V_O with 2 added H near the a-Al2O3/a-In3GaZn2O8 interface, d_int = 2.6 Å (in a-In3GaZn2O8, from interface #1) / hybrid DFT (HSE06) (remark: one site in one model; the glass itself may hold the carrier; the passivant doesn't stay bonded at the defect; the defect moves or rebonds away from this site; includes a wider rearrangement of the stack; an unsure charge correction; this method missed its lab check) / E_t − E_v (+4/+2), a-In3GaZn2O8: 1.97 eV
oxygen-vacancy–nitrogen complex near the interface of an amorphous HfO2 film on amorphous In3GaZn2O8, d_int = 0.1 Å (in a-HfO2, from interface #1) / TASK (remark: one site in one model; includes a wider rearrangement of the stack; the same calculation in HSE06 missed its lab check) / E_t − E_v (+4/+1), a-In3GaZn2O8: 0.51 eV